r2SCAN, from the optical spectrum predicts that Ti3Au (Cmcm) has a free-carrier plasma energy of 1.88 eV.